Simulation summary

CoGaF5 (C2/c) by r2SCAN+U -> nearest-neighbour bond length d(Ga–F) 1.85 Å, nearest-neighbour bond length d(Co–F) 1.96 Å
CsMnZrS3 (Cmcm) by r2SCAN+rVV10 -> density of electronic states at ε<sub>F</sub> 0.22 per eV per atom
AgMg<sub>3</sub>Zn (Cmcm) by DFT-r2SCAN -> product of resistivity and electron mean free path along the least favourable axis 11.4 ×10⁻¹⁶ Ω m²
Al<sub>6</sub>Fe (Cmcm) by DFT-r2SCAN -> principal component of the electric field gradient at the iron site 2.12 ×10²¹ V/m², Fe-site field-gradient asymmetry parameter 0.10